{"compound": "Ag3CuIn", "space_group": "No. 62", "system": "(1 0 0) face, 3.5 Å film", "method": "r2SCAN+D3(BJ)-ATM", "density of states N(E) averaged over approximately EF ± 0.2 eV [states/eV per atom]": 0.437}
{"compound": "Sc4Ga2O", "system": "thin film exposing the (100) face, about 8 Å thick (on the ordered crystal's own axes)", "method": "HISS", "density of states N(E) averaged over approximately EF ± 0.2 eV [states/eV per atom]": 0.501}
{"compound": "YSc2PtGa3Ge2", "space_group": "No. 38", "system": "(0 1 0) face, 5.9 Å film", "method": "DFT-r2SCAN", "density of states N(E) averaged over approximately EF ± 0.2 eV [states/eV per atom]": 0.341}
{"compound": "MgYPt2", "system": "thin film exposing the (110) face, about 7 Å thick", "method": "rev-vdW-DF2", "remark": "doubtful", "density of states N(E) averaged over approximately EF ± 0.2 eV [states/eV per atom]": 0.305}
{"compound": "AgTeSe4", "space_group": "No. 13", "system": "(1 1 0) face, 11.9 Å film", "method": "DFT-HSE06", "density of states N(E) averaged over approximately EF ± 0.2 eV [states/eV per atom]": 0.306}
{"compound": "Ag3Sn", "space_group": "No. 139", "system": "(1 0 0) face, 6.3 Å film", "method": "DFT-HSE06", "density of states N(E) averaged over approximately EF ± 0.2 eV [states/eV per atom]": 0.336}
{"compound": "TaNb2W2Mo", "system": "thin film exposing the (100) face, about 10 Å thick (on the ordered crystal's own axes)", "method": "DFT-r2SCAN", "density of states N(E) averaged over approximately EF ± 0.2 eV [states/eV per atom]": 1.182}
{"compound": "CaLaInGa", "space_group": "No. 216", "system": "(1 1 0) face, 5.3 Å film", "method": "vdW-DF", "density of states N(E) averaged over approximately EF ± 0.2 eV [states/eV per atom]": 1.183}
{"compound": "Zr4TiZn", "space_group": "No. 123", "system": "(1 0 1) face, 12.0 Å film", "method": "WC", "density of states N(E) averaged over approximately EF ± 0.2 eV [states/eV per atom]": 1.405}
{"compound": "LiLaSn2", "space_group": "No. 63", "system": "(0 0 1) face, 11.3 Å film", "method": "DFT-HSE06", "density of states N(E) averaged over approximately EF ± 0.2 eV [states/eV per atom]": 0.344}
{"compound": "Ta2Mo", "space_group": "No. 139", "system": "(1 1 0) face, 9.1 Å film", "method": "DFT-PBEsol", "density of states N(E) averaged over approximately EF ± 0.2 eV [states/eV per atom]": 0.852}
{"compound": "Ru3Ni", "space_group": "No. 187", "system": "(11-20) face, 8.0 Å film", "method": "optB86b-vdW", "density of states N(E) averaged over approximately EF ± 0.2 eV [states/eV per atom]": 1.448}